| Formula | Case | Method | Remark | Isotropic ⁶⁹Ga hyperfine coupling a [MHz] | Axial ⁶⁹Ga hyperfine coupling b (A∥ = a + 2b) [MHz] |
|---|---|---|---|---|---|
| hexagonal gallium nitride | substitutional Hg impurity at the Ga site (Hg_{Ga}), charge 0, spin 1/2, about Cs symmetry, nucleus: Ga with 4 N at 1.92 to 1.96 Å, 5.18 Å from the atom with the most spin, mean of 2 alike | DD-PBE0 on HSE06 geometries | the isotropic part lacks core polarization | -10.6 | 2.07 |